First-principles data

Q: What does r²SCAN+rVV10 give for a surface O atom (bonded to Si, and to Zr of the adsorbate; 0.4 Å below the adsorbate-free surface's top heavy atom) beside the adsorbed product of the step O-Zr(NMe2)3* + H2O → O-Zr(NMe2)2(OH)* + HNMe2 (earlier: Zr(NMe2)4 binds at O-H and loses NMe2 as HNMe2) on α-cristobalite SiO2(101) with 4.9 Q³ silanols/nm² (areal coverage of 0.61 per square nanometer) (remark: the product may have lower forms)?
A: The d(O–Si) is 1.61 Å and the substrate–adsorbate bond distance d(O–Zr) is 1.97 Å.